Crystal	Symmetry	Case	Theory	Remark	Result
ZrTiGe2O8	Cmm2	(100) face, t_film = 9.6 Å	HSE06 hybrid DFT	-	EA 5.58 eV
YTa2Ge2	I4/mmm	-	DFT (PBEsol)	doubtful: it relaxed to a cell whose proportions differ from the given one's by over 8%	mean atomic volume 19.0 A^3/atom
Nb2MoCN2	P3m1	neutral N-on-C antisite, 24-atom cell, from the pure elements	HSE06 hybrid DFT	doubtful: it includes the strain energy of another functional's geometry	energy of formation -0.88 eV
Ga3Bi2SbSe6Te3	P31m	-	HSE06+D3(BJ)	doubtful: it includes the strain energy of another functional's geometry	enthalpy of mixing ΔH_mix from the P3m1 end members GaSbSe2Te and GaBiSe2Te -0.276 meV/atom
Ga2Se2Te	I41md	germanium-for-gallium substitution, 1/16 substitution	r2SCAN meta-GGA	-	cell spin magnetic moment 1 μ_B; maximum spin magnetic moment on a single atom 0.209 μ_B
Y3Cu4Si2	C2/m	-	r2SCAN+SOC	doubtful: it includes the strain energy of another functional's geometry	heat of formation -0.56 eV per atom
MoBr4 (molybdenum(IV) bromide)	C2/m	-	MS2	-	total magnetic moment per atom 0.20 Bohr magnetons per atom
La5Pd2Ga	Fmmm	neutral Ga interstitial, 32-atom cell, from the pure elements	PET-MAD-S 1.6 (machine-learned potential)	-	energy of formation -0.41 eV
HfZrCu3	Cmcm	(001) face, t_film = 8.4 Å	vdW-DF3-opt2	-	DOS near EF (about ±0.2 eV) 0.929 states/eV per atom
NiWP2	P63/mmc	-	r2SCAN+rVV10	-	mean atomic volume 13.3 A^3/atom
NiBi	Cmcm	(100) surface, 7.4 Å film	HSE03+SOC	-	work function Φ 4.15 eV
AgCuAl2	P3m1	indium-for-aluminum substitution (next to 3 Ag and 9 Al), 1/18 substitution	DFT (PBEsol)	-	energy of substitution 0.70 eV
Rh2Sn	Pnma	-	BEEF-vdW	-	DOS near EF (about ±0.4 eV) 0.742 states/eV per atom
Ga7AlP2Sb6	Cm	tin-for-gallium substitution (site 4 of 7), 1/21 substitution	r2SCAN meta-GGA	-	energy of substitution 0.84 eV
CaLa2Zn3	P4/mmm	-	DFT-LDA	-	mean atomic volume 23.7 A^3/atom
Nb2CrFeRu2	C2/m	-	r2SCAN meta-GGA	doubtful	total magnetic moment per atom 0.23 Bohr magnetons per atom
RbKMoCl4Br2	C2	-	PET-OMat-S (machine-learned potential)	doubtful: the cell and its end members may not have kept one structure	enthalpy of mixing ΔH_mix from the C2/m end members K2MoCl4Br2 and Rb2MoCl4Br2 1.723 meV/atom
RbHg2InTe4	I222	neutral mercury-on-indium antisite, 32-atom supercell	DFT (PBEsol)	-	computed widest band gap in the vicinity of the Fermi level 1.049 eV; computed E_gap (HOMO-LUMO) 0.000 eV
Rh2Au3Zn4	P-3m1	(0001) face, t_film = 8.2 Å	r2SCAN meta-GGA	-	DOS near EF (about ±0.2 eV) 0.436 states/eV per atom
HfPt7	C2/m	neutral interstitial nitrogen, 32-atom supercell	HSE06 hybrid DFT	-	DOS near EF (about ±0.4 eV) 0.636 states/eV per atom
SrAg9Zn3	P-1	neutral silver monovacancy (14-fold site), 26-atom supercell	HSEsol	-	DOS near EF (about ±0.4 eV) 0.290 states/eV per atom
Ti4Nb2Mo	P-1	(001) surface, 18.1 Å film	DFT (PBEsol)	-	work function Φ 4.00 eV
V6Cu3Ag	Amm2	-	SOGGA	-	DOS near EF (about ±0.4 eV) 0.811 states/eV per atom
TiNbCoSi2	C2/m	-	BEEF-vdW	-	mean atomic volume 14.0 A^3/atom